Calculated properties

Ni3As2O8 (P-1)
functional: DFT (PBEsol)
frequency of the lowest Γ-point optical mode (negative values denote imaginary frequencies): 106.1 1/cm

CCdCsFO$_3$ (P-6m2)
functional: SevenNet-0+D3(BJ) (machine-learned potential)
frequency of the lowest Γ-point optical mode (negative values denote imaginary frequencies): -237.8 1/cm

CuIn$_4$Ni$_2$ (R-3m)
functional: SevenNet-0 (machine-learned potential)
frequency of the lowest Γ-point optical mode (negative values denote imaginary frequencies): 53.94 1/cm

AuCu3-type Sn$_3$Y (Pm-3m)
functional: rev-vdW-DF2
frequency of the lowest Γ-point optical mode (negative values denote imaginary frequencies): 70.84 1/cm

BiNa$_3$Sb$_2$Sr$_3$ (P-62m)
functional: PET-OMat-S (machine-learned potential)
frequency of the lowest Γ-point optical mode (negative values denote imaginary frequencies): 54.65 1/cm

LaAgIn5 (P4/mmm)
functional: hybrid DFT (HSE06)
frequency of the lowest Γ-point optical mode (negative values denote imaginary frequencies): 54.44 1/cm

C$_2$Hf$_3$ScSe$_2$ (P3m1)
functional: MACE-MPA-0 (machine-learned potential)
frequency of the lowest Γ-point optical mode (negative values denote imaginary frequencies): 65.12 1/cm

BrCN (Imm2)
functional: rVV10
frequency of the lowest Γ-point optical mode (negative values denote imaginary frequencies): 115.8 1/cm

Al$_2$Zr (I4$_1$/amd)
functional: PET-OMat-S (machine-learned potential)
frequency of the lowest Γ-point optical mode (negative values denote imaginary frequencies): 103.8 1/cm

AuIn$_2$Ti$_3$ (P4/mmm)
functional: DFT (PBEsol)
frequency of the lowest Γ-point optical mode (negative values denote imaginary frequencies): 70.46 1/cm

TiNb2TaSi4 (Pmm2)
functional: PET-OMAD-S (machine-learned potential)
frequency of the lowest Γ-point optical mode (negative values denote imaginary frequencies): 82.75 1/cm

S$_2$Sc$_2$Se (R-3m)
functional: r2SCAN+D3(BJ)
frequency of the lowest Γ-point optical mode (negative values denote imaginary frequencies): 85.88 1/cm